We ran GGA-PBEsol on TaAu2 (No. 191) (remark: without LO-TO splitting) and found that its highest zone-center phonon frequency is 182 cm-1.